Simulation summary

Compound	Space group	Functional	Result
Sc8As4Se3	#12	r2SCAN meta-GGA	minimum Sc–As interatomic distance 2.65 Å; minimum Sc–Se interatomic distance 2.71 Å
ordered Mg0.5Cd0.5Br2	#166	r2SCAN+rVV10	minimum Mg–Br interatomic distance 2.69 Å; minimum Cd–Br interatomic distance 2.77 Å
Ti3PdPt2Zn2Al	#38	r2SCAN meta-GGA	minimum Pd–Al interatomic distance 2.55 Å; minimum Pt–Al interatomic distance 2.60 Å; minimum Pd–Zn interatomic distance 2.62 Å; minimum Ti–Pd interatomic distance 2.73 Å; minimum Ti–Pt interatomic distance 2.73 Å
RbCaCeCl6	#163	r2SCAN+U	minimum Ca–Cl interatomic distance 2.74 Å; minimum Ce–Cl interatomic distance 2.77 Å; minimum Rb–Cl interatomic distance 3.32 Å
Co6Zn2CN	#123	r2SCAN meta-GGA	minimum Co–C interatomic distance 1.86 Å; minimum Co–N interatomic distance 1.86 Å; minimum Co–Zn interatomic distance 2.62 Å
ScMg3Au12	#123	r2SCAN meta-GGA	minimum Mg–Au interatomic distance 2.89 Å; distance between nearest gold atoms 2.90 Å; minimum Sc–Au interatomic distance 2.92 Å
TaFeIrPt	Pmmm	r2SCAN meta-GGA	minimum Fe–Pt interatomic distance 2.72 Å; minimum Ta–Ir interatomic distance 2.72 Å
Sr2YHfAs4	#10	r2SCAN+rVV10	minimum Hf–As interatomic distance 2.75 Å; minimum Y–As interatomic distance 2.88 Å; minimum Sr–As interatomic distance 3.05 Å
Pa3SiN6	#36	r2SCAN meta-GGA	minimum Si–N interatomic distance 1.75 Å; minimum Pa–N interatomic distance 2.25 Å
Y3Sc5	#123	r2SCAN meta-GGA	distance between nearest scandium atoms 3.23 Å; minimum Y–Sc interatomic distance 3.44 Å; distance between nearest yttrium atoms 3.55 Å
Na2CrNpO6	#14	r2SCAN meta-GGA	minimum Cr–O interatomic distance 1.88 Å; minimum Np–O interatomic distance 2.01 Å; minimum Na–O interatomic distance 2.36 Å
Hf(BH4)4	#215	r2SCAN+rVV10	minimum B–H interatomic distance 1.19 Å; minimum Hf–H interatomic distance 2.12 Å
Pd3Au4Bi	#71	r2SCAN meta-GGA	distance between nearest gold atoms 2.74 Å; minimum Pd–Bi interatomic distance 2.82 Å; minimum Pd–Au interatomic distance 2.83 Å
double perovskite Ba2LuOsO6	-	r2SCAN meta-GGA	minimum Os–O interatomic distance 1.97 Å; minimum Lu–O interatomic distance 2.18 Å; minimum Ba–O interatomic distance 2.94 Å
LiRhTeO6	#163	r2SCAN meta-GGA	minimum Te–O interatomic distance 1.94 Å; minimum Rh–O interatomic distance 1.96 Å; minimum Li–O interatomic distance 2.21 Å
Fe5Si3O12	#9	r2SCAN+U	minimum Si–O interatomic distance 1.64 Å; minimum Fe–O interatomic distance 1.99 Å
NpHCl5	#15	r2SCAN+rVV10	minimum H–Cl interatomic distance 1.56 Å; minimum Np–Cl interatomic distance 2.49 Å
GdCuPb	#186	r2SCAN meta-GGA	minimum Cu–Pb interatomic distance 2.75 Å; minimum Gd–Cu interatomic distance 2.96 Å
CdReO4F	#12	r2SCAN meta-GGA	minimum Re–O interatomic distance 1.73 Å; minimum Cd–F interatomic distance 2.16 Å
CaAg2SbS4	#119	r2SCAN meta-GGA	minimum Ag–S interatomic distance 2.70 Å; minimum Sb–S interatomic distance 2.70 Å; minimum Ca–S interatomic distance 2.71 Å
TaPdAu	#44	r2SCAN meta-GGA	minimum Pd–Au interatomic distance 2.81 Å; minimum Ta–Au interatomic distance 2.81 Å
Ac3NpP2N8	#164	r2SCAN meta-GGA	minimum P–N interatomic distance 1.59 Å; minimum Np–N interatomic distance 2.23 Å; minimum Ac–N interatomic distance 2.36 Å
SrZnSn	#194	r2SCAN meta-GGA	minimum Zn–Sn interatomic distance 2.66 Å; minimum Sr–Zn interatomic distance 3.52 Å
Mg2CuAu3	#65	r2SCAN meta-GGA	minimum Cu–Au interatomic distance 2.69 Å; minimum Mg–Au interatomic distance 2.76 Å